We ran HSE06 ΔSCF on r²SCAN+rVV10 geometries on a surface Hf atom (bonded to 3 O, 4 F and H; 2.2 Å below the adsorbate-free surface's top heavy atom) beside intact adsorbed ZnEt2 on monoclinic HfO$_{2}$ ($\bar{1}$11) surface after fluorination (18.3 × 10¹⁴ F atoms/cm²) (coverage = 0.76/nm2) (remark: its lab check passed, but had no case like this; the surface is metastable, as it has a lower form; a bond of the surface opens; less sure, as electrons probably drifted into a level that the hole pulls down; less sure for a transition metal in a compound) and found that its binding energy offset of the hafnium 4f7/2 photoemission peak from the substrate's own peak is 0.74 eV.